Computed values

Formula  Space group  Theory  Remark  Energy of mixing from CdAs4 and ZnAs4 in the P21/c structure [meV/atom]
ordered Zn₀.₅Cd₀.₅As₄  P1̄  DFT (LDA)  doubtful: it includes the strain energy of another functional's geometry  2.465